First-principles data

| Crystal | Space group | Case | Method | Remark | Result |
|---|---|---|---|---|---|
| NaPdTl2F6 | I4/mmm | (100) surface, 5.9 Å film | HSE06 | - | density of states N(E) averaged over approximately E_F ± 0.2 eV 0.483 states/eV per atom |
| Nb6CP2 | C2/m | - | HSEsol | - | density of states N(E) averaged over approximately E_F ± 0.2 eV 0.346 states/eV per atom |
| Cu2GeSSe2(100) slab | Imm2 | 11.7-Å-thick slab | r2SCAN | - | density of states N(E) averaged over approximately E_F ± 0.2 eV 0.403 states/eV per atom |
| Pd2Ni3 | R-3m | - | vdW-DF2 | - | density of states N(E) averaged over approximately E_F ± 0.2 eV 1.552 states/eV per atom; DOS spin polarization near E_F -65.96 %; largest atomic spin magnetic moment 0.703 μ_B |
| CaRhAsF(101) slab | P4/nmm | 10.8-Å-thick slab | SOGGA | - | density of states N(E) averaged over approximately E_F ± 0.2 eV 0.236 states/eV per atom |
| VNiGa | P-6m2 | (11-20) surface, 4.1 Å film | HSE03 | - | density of states N(E) averaged over approximately E_F ± 0.2 eV 1.046 states/eV per atom |
| VSn2 | I4/mcm | (101) surface, 4.1 Å film | PBEsol | - | density of states N(E) averaged over approximately E_F ± 0.2 eV 0.648 states/eV per atom |
| ScCrAs2 | R-3m | - | LDA+SOC | - | density of states N(E) averaged over approximately E_F ± 0.2 eV 0.284 states/eV per atom; largest atomic spin magnetic moment 2.672 μ_B; max. abs. orbital moment on a single atom 0.002 μ_B |
| TiNi4P2(001) slab | P4_2/mnm | 5.3-Å-thick slab | HISS | - | density of states N(E) averaged over approximately E_F ± 0.2 eV 0.521 states/eV per atom |
| Y3PTe2(10-10) slab | P-3m1 | 7.1-Å-thick slab | PBEsol | - | density of states N(E) averaged over approximately E_F ± 0.2 eV 0.846 states/eV per atom |
| BaYPd2Ga2(11-20) slab | P-3m1 | 9.0-Å-thick slab | SCAN+rVV10 | - | density of states N(E) averaged over approximately E_F ± 0.2 eV 0.732 states/eV per atom |
| Au2Ag(100) slab | Cmcm | 6.1-Å-thick slab | PBEsol | doubtful | density of states N(E) averaged over approximately E_F ± 0.2 eV 0.352 states/eV per atom |
| Zr2VTe4 | C2/m | (110) surface, 11.2 Å film | PBEsol | - | density of states N(E) averaged over approximately E_F ± 0.2 eV 0.617 states/eV per atom; DOS spin polarization near E_F 27.66 %; largest atomic spin magnetic moment 2.274 μ_B |
| Sc3Ru2Pt(101) slab | P4/mmm | 12.2-Å-thick slab | HSE06 | - | density of states N(E) averaged over approximately E_F ± 0.2 eV 0.342 states/eV per atom |
| Ba3Al2Sn2 | - | (100) film, about 11 Å thick, with In for the outermost Al | PBEsol | - | density of states N(E) averaged over approximately E_F ± 0.2 eV 1.068 states/eV per atom |
| HfTi2Ga2 | P4/mbm | (100) surface, 10.8 Å film | HSE06 | - | density of states N(E) averaged over approximately E_F ± 0.2 eV 0.763 states/eV per atom |
| YCuIn | P-62m | (10-10) surface, 19.3 Å film | r2SCAN+D3(BJ)-ATM | doubtful | density of states N(E) averaged over approximately E_F ± 0.2 eV 0.577 states/eV per atom |
| ScAu2Si | Cmcm | - | r2SCAN+SOC | - | density of states N(E) averaged over approximately E_F ± 0.2 eV 0.363 states/eV per atom |
| SrRh2(10-10) slab | P6_3/mmc | 9.3-Å-thick slab | PBEsol | - | density of states N(E) averaged over approximately E_F ± 0.2 eV 1.099 states/eV per atom |
| NiSn3(0001) slab | P6_3/m | 4.0-Å-thick slab | TM | - | density of states N(E) averaged over approximately E_F ± 0.2 eV 1.128 states/eV per atom |
| NiCuAl3 | R3m | - | HISS | - | density of states N(E) averaged over approximately E_F ± 0.2 eV 0.274 states/eV per atom |
| La2Rh(11-20) slab | R-3m | 6.4-Å-thick slab | r2SCAN | - | density of states N(E) averaged over approximately E_F ± 0.2 eV 1.099 states/eV per atom |
| Sc2Au3Ag(110) slab | P4mm | 9.9-Å-thick slab | HSEsol | - | density of states N(E) averaged over approximately E_F ± 0.2 eV 0.439 states/eV per atom |
| Mg4Pt2InAl(11-20) slab | P-6m2 | 6.7-Å-thick slab | r2SCAN | - | density of states N(E) averaged over approximately E_F ± 0.2 eV 0.487 states/eV per atom |
| Ca3La2(11-20) slab | R-3m | 3.7-Å-thick slab | HISS | - | density of states N(E) averaged over approximately E_F ± 0.2 eV 1.385 states/eV per atom |
| La3Te2S | P-3m1 | (10-10) surface, 11.2 Å film | TASK | - | density of states N(E) averaged over approximately E_F ± 0.2 eV 0.566 states/eV per atom |
| CaPdGe(010) slab | P2_1/c | 8.6-Å-thick slab | LDA | - | density of states N(E) averaged over approximately E_F ± 0.2 eV 0.580 states/eV per atom |
| Pt2AuZn6(010) slab | C2/m | 5.7-Å-thick slab | PBEsol | doubtful | density of states N(E) averaged over approximately E_F ± 0.2 eV 0.394 states/eV per atom |
| Au2SnBi(11-20) slab | P-6m2 | 8.9-Å-thick slab | r2SCAN+SOC | - | density of states N(E) averaged over approximately E_F ± 0.2 eV 0.467 states/eV per atom |
| V3Zn3Al(0001) slab | P6_3/m | 4.3-Å-thick slab | PBEsol | - | density of states N(E) averaged over approximately E_F ± 0.2 eV 1.115 states/eV per atom |
| HfMoSi(10-10) slab | P-62m | 18.2-Å-thick slab | TASK | - | density of states N(E) averaged over approximately E_F ± 0.2 eV 0.753 states/eV per atom |
| Rh2AgZn3 | P4/mmm | (101) surface, 11.5 Å film | WC | - | density of states N(E) averaged over approximately E_F ± 0.2 eV 0.381 states/eV per atom |